Simulation summary

- Si at the Al Σ3 (111)[1$\bar{1}$0] symmetric tilt GB (fcc), one solute atom per 0.83 nm²: r²SCAN (remark: this method missed its lab check) lowest segregation energy, referenced to a substitutional site in bulk Al (negative values favour segregation) -0.04 eV